r2SCAN+D3(BJ) run on Ta₄CN (010) (C2/m), t_film = 9.3 Å finished: DOS within ~0.2 eV of EF = 0.548 states/eV per atom